rhombohedral antimony telluride, interstitial chromium by HSE06 => distance from the Cr atom to its nearest neighbour, Te (charge +2) 2.83 Å, distance from the Cr atom to its nearest neighbour, Te (charge +1) 2.88 Å
bixbyite indium oxide, defect pair of a substitutional carbon impurity at the oxygen site and an oxygen-site vacancy, charge state 0, C1 symmetry by RPBE at r2SCAN's lattice (remark: the defect has a further local mode, which wasn't calculated) => mean distance from C to 3 In neighbours (for the defect's C) 2.119 Å
Zn_Si substitutional defect at the (110) twin boundary of MnP-type NiSi, segregant areal density 2.94 nm^-2 by PBEsol + Landauer transport (remark: the same calculation in r2SCAN missed its lab check on pure metals' clean boundaries; may not be converged) => specific resistance added to the clean boundary's 0.18 fΩ m², specific resistance 1.32 fΩ m², mean electron reflection probability 44.9 %, Landauer conductance per area 0.3395 ×10¹⁵ S/m²
reaction Al(CH3CH(CH2)CH3)3* → Al(CH3CH(CH2)CH3)2* + CH3CH(CH2)CH3* on Al-terminated θ-CuAl2(001) precovered with 15.9 Al per nm², 1.83 nm² surface supercell by r2SCAN+rVV10//rev-vdW-DF2 (remark: the same calculation in rev-vdW-DF2 missed its lab check on clean surfaces' barriers; the surface itself rearranges; a bond is so stretched that an adsorbate may be little more than its pieces; an adsorbed state may be short-lived; no saddle was found on the path) => energy of the proposed path's top above the adsorbed reactant 0.06 eV
molybdenum (Mo) (Im-3m, #229), Cl–vacancy complex, Cl at a site neighboring 9 Mo by RPBE on rescaled r2SCAN geometries (remark: not checked against measurements) => binding energy of interstitial Cl to the vacancy (positive if they attract, without zero-point energy) 5.72 eV, binding energy of interstitial Cl to the vacancy (positive if they attract, with zero-point energy from r2SCAN) 5.76 eV
gaseous ZrCl3Br⁺, doublet, cation of: bromotrichlorozirconium by ωB97X-D3(BJ) => highest Hirshfeld spin population on one Cl atom 0.33, Hirshfeld spin population on the Br atom 0.67
vitreous Ta₂O₅, one H2O molecule by r2SCAN on r2SCAN+rVV10 geometries (remark: not checked against measurements; a learned potential made the glass; for the intact gas, which may also react with the glass; in some cells a lower path may be missing, or the top is approximate, as no saddle converged, or the gas reacts beyond the saddle, or one of the path's saddles is unconfirmed, so the barrier may be too low) => barrier to permeation (highest point of the easiest path through the glass, relative to the free gas, median over 5 cells) 1.20 eV, barrier to diffusion (highest point of the easiest path through the glass, relative to the lowest site, median over 5 cells) 2.02 eV
clean Cu(110) surface, etch step HBr(g) → Br (on 2 Cu) + H (on 3 Cu) (HBr breaking its H-Br bond), surface unit cell of 1.08 nm² by r2SCAN+rVV10 => zero-point correction to the reaction energy (from the separated reactants to the product) 0.02 eV
β-Si₃N₄(0001) with surface densities of 6.0 nm⁻² for NH₂ and 6.0 nm⁻² for NH, band of the bend of NH bonded to two Si (the 3rd highest in wavenumber of 4 such; one mode per cell) at the reacting site after the step N-H* + Si(nPr)Cl3 → N-Si(nPr)Cl2* + HCl, 1.5 nm² supercell by r2SCAN+rVV10 (remark: not checked against measurements; the product may have lower forms) => infrared intensity (per cell, field normal to the surface) 6.0 km/mol
non-crystalline In–Ga–Zn oxide with [In]:[Ga]:[Zn] = 3:1:1, O atom (bonded to 3 In and 1 Ga; 2.81 Å from the defect) at an O vacancy (charge 0; the missing O was bonded to 3 In and 1 Ga; nearest metals In at 1.7 Å, Ga at 1.7 Å, In at 2.6 Å, In at 2.8 Å and In at 3.5 Å) by r2SCAN (remark: not checked against measurements; a learned potential made the glass; with the core hole its sign may differ) => initial-state O 1s binding-energy shift (relative to its element's mean in the defect-free film) 0.04 eV, initial-state O 1s binding-energy shift (relative to the same atom without the defect) 0.09 eV
amorphous InGaZnO4, O atom (neighbours Ga at 1.86 Å (which has 4 O), Ga at 1.90 Å (4 O), Ga at 2.00 Å (5 O)), defect-free, quenched sample 4, 1 eV broadening, energy scale calibrated to ZnO's measured peak by LAK with a full core hole on r2SCAN geometries (remark: such values missed their lab check; a learned potential made the glass) => onset of the O K-edge absorption (where the cross-section reaches 0.25 Mb) 532.65 eV, centroid of the O K-edge absorption (over 528 to 548 eV) 538.89 eV, peak energy of the O K-edge absorption (1st of 2 peaks) 535.3 eV, peak energy of the O K-edge absorption (2nd of 2 peaks) 537.3 eV
*Mo(NH)(OH) → *Mo(H₂O)N on β-Mo₂N(001) (Mo/N termination) by harmonic transition-state theory on RPBE//rev-vdW-DF2 => log10 of the forward rate constant in s⁻¹ (200 °C) -7.0, log10 of the forward rate constant in s⁻¹ (300 °C) -3.5, log10 of the forward rate constant in s⁻¹ (400 °C) -0.9, log10 of the backward rate constant in s⁻¹ (300 °C) 7.8
tetragonal barium titanate, substitutional chromium impurity at the barium site by DD-RSH-CAM (remark: the perfect host is probably unstable at 0 K; this method missed its lab check on levels) => emission width at 300 K (hole capture at charge 0) 0.74 eV
gas-phase dissociative ionization e⁻ + V(OiPr)3 → V(OiPr)2 + OiPr⁺ (rearranged) + 2 e⁻ by PBE0-D3(BJ)//ωB97X-D3(BJ) (remark: not checked against measurements) => thermochemical threshold energy at 0 K 9.03 eV
an isolated pair of neutral Cl and Ir atoms, lowest electronic state found, classical scattering by the repulsive part of the potential, by centre-of-mass energy by scalar-relativistic r2SCAN (remark: not checked against measurements) => momentum-transfer cross section (at 100 eV) 4.01 Å², momentum-transfer cross section (at 300 eV) 2.58 Å², momentum-transfer cross section (at 1000 eV) 1.41 Å², momentum-transfer cross section (at 3000 eV) 0.727 Å²
organosilicate glass (SiCOH) with one methyl group to three Si (modelled as Si30C10O55H30), reaction Si-CH3 + HF → Si-F + CH4 of one molecule with one Si-CH3 bond, at one 1.83 Å bond picked for a low transition state, with the attacked Si bonded to 3 O and 1 C, and the leaving C to 3 H and 1 Si at angles of 109°, 111° and 113° to the bond by r2SCAN+rVV10 (remark: not checked against measurements; the glass is a bond-switching model) => energy of the molecule beside the bond before it reacts (relative to the free gas and the empty glass) -0.31 eV
aluminum (Al) (Fm-3m, #225), F–vacancy complex, F coordination: 3 Al, incl. E_f(vacancy), F source: HF, H₂ released by PBEsol on rescaled r2SCAN geometries (remark: not checked against measurements) => solution energy (without zero-point energy) 0.46 eV, solution energy (with zero-point energy from r2SCAN) 0.40 eV
epitaxial Co film lattice-matched in plane to the bare TiC(100) substrate by r2SCAN+rVV10 => biaxial misfit strain (positive if stretched) (against bcc (100) at the same volume per atom) 10.6 %
gaseous CuCp by ωB97M-V//PBE0-D3(BJ) => ground-state spin multiplicity 1
Al-doped rutile TiO₂ with 2 Al replacing Ti and 1 O vacancy per 8 formula units, coherent epitaxial (101) film on MoO₂, most stable of the arrangements tested, P1 structure, in the ideal rutile frame by LDA (remark: the same calculation in PBEsol on the r2SCAN+rVV10 structure missed its lab check) => optical permittivity along a 5.07, optical permittivity along b 5.30, optical permittivity along c 6.38
β-gallium oxide, gallium-site vacancy, on Ga bonded to 4 O at 1.84 Å on average, magnetization 2 μB per cell at charge -1 and 1 μB per cell at charge -2, not the lowest-energy form at charge -1 by HISS (remark: one charge is never the lowest (negative U); this method missed its lab check) => transition level above valence band (-1/-2) 2.14 eV, transition level below conduction band (-1/-2) 3.25 eV
clean Ru(0001) surface, C atom (bonded to 3 H and Si; one of 3 alike) of intact adsorbed SiMe3(OH), areal coverage of 0.99 per square nanometer by r2SCAN on r2SCAN+rVV10 geometries => Bader charge of C (ground state) -0.78 e, Bader charge of C (with the core hole, counting its charge) -1.45 e, adsorbate's gain of Bader electrons with the core hole (which overstates the charge transfer) 0.32, range of the initial-state C 1s shifts over the like atoms (highest less lowest) 0.19 eV
perovskite-type LaGaO₃, orthorhombic Pnma, fully relaxed, pseudocubic setting with a ≤ b ≤ c by LDA (remark: this method missed its lab check) => lattice constant a 3.846 Å, lattice constant b 3.855 Å, lattice constant c 3.855 Å, volume per formula unit 57.16 Å³
isolated system of one neutral barium atom and one neutral lanthanum atom, head-on impact, CM-frame energies, lowest electronic state obtained by scalar-relativistic Hartree-Fock (remark: not checked against measurements) => distance of closest approach (at 1 eV) 2.754 Å, distance of closest approach (at 3 eV) 2.445 Å, distance of closest approach (at 10 eV) 2.083 Å, distance of closest approach (at 30 eV) 1.753 Å, distance of closest approach (at 100 eV) 1.389 Å, distance of closest approach (at 300 eV) 1.050 Å
first intermediate in the aqueous cleavage of the Si-N bond of SiH2(NH2)-NHSiH3 (a cluster model of hydrogen-rich nitride or polysilazane) by HF with H3O⁺, 3 further explicit waters, etchant at 1 mol/L, its parts already together, associative path; at this point: adduct by ωB97M-V/SMD//B3LYP-D4 => Si-N Wiberg bond order (bond to the leaving group) 0.78, intrinsic atomic orbital charge on the central Si 1.24 e, intrinsic atomic orbital charge on the leaving N -1.17 e, Si-O Wiberg bond order (new bond) 0.35
MoF₆_ad on the Si-terminated (112) facet of tetragonal MoSi₂ in the presence of 16.9 preadsorbed silicon atoms per nm², 1.24 nm² surface supercell by optB88-vdW//rev-vdW-DF2 (remark: the same calculation in rev-vdW-DF2 missed its lab check on clean surfaces; the layer rearranges into a lower form than its reference; the layer has a lower arrangement that the search missed) => adsorption energy (negative if bound) -2.51 eV
cleavage of adsorbed SiCl₂I into adsorbed SiClI and one Cl adatom on the Si-terminated (021) face of TiSi₂ in the C49 structure (lattice constants ordered a < c < b) by r2SCAN+rVV10//rev-vdW-DF2 (remark: the same calculation in rev-vdW-DF2 missed its lab check; the surface itself rearranges; a bond is so stretched that an adsorbate may be little more than its pieces; the barrier may be far too high, as the path may not begin at the reactant's lowest pose) => activation barrier from the adsorbed reactant 0.63 eV
the reaction Si2H6* → SiH3SiH2* + H* on Ni-terminated δ-Ni2Si(100) (axes b < a < c) by harmonic transition-state theory on optB88-vdW//rev-vdW-DF2 (remark: the same calculation in rev-vdW-DF2 missed its lab check on barriers; a bond is so stretched that an adsorbate may be little more than its pieces; it probably has a faster way to split) => log10 of the backward rate constant in s⁻¹ (300 °C, per site at unit coverages) 11.9
aqueous conversion of [Ga(N2H5)(OH)(H2O)4]³⁺ (octahedral, singlet, ligand bound by 1 amine N, protonated at amine N) to [Ga(N2H4)(H2O)5]³⁺ (octahedral, singlet, ligand bound by 1 amine N), balanced by liquid water; ligand, in any protonation state: hydrazine by ωB97M-V/SMD//B3LYP-D4 with 12 explicit outer waters and a learned potential's vibrations (remark: not checked against measurements; unsure by about 10 kJ/mol) => standard Gibbs energy change at 25 °C 10.0 kJ/mol
atomic O adsorbed on W(110), with half a layer of O in threefold hollows (2×1), coverage 0.88 per nm² by r2SCAN+rVV10 (remark: not checked against measurements; a bond of the surface opens) => adsorption energy (negative if bound) -6.87 eV, adsorption energy (against half a free O2 molecule) -4.04 eV
ferroelectric LiTaO3 (R3c), interstitial Si, with the pure elements as reservoirs by rev-vdW-DF2 with HSE06 band edges (remark: a lower state may be missing; the guest may have taken a host atom's site; not checked against measurements) => formation energy with Fermi level in mid gap -3.46 eV, most stable charge with Fermi level in mid gap 4 e
Al/F co-doped HfO₂ (antipolar o-phase, Pbca, 3.12% Al on cation sites, 1.56% F on anion sites), fully relaxed, single Hf₃₁AlO₆₃F SQS by HSE06 on r2SCAN+rVV10 geometries (remark: not checked against measurements) => calculated band gap (counting any defect levels) 6.0 eV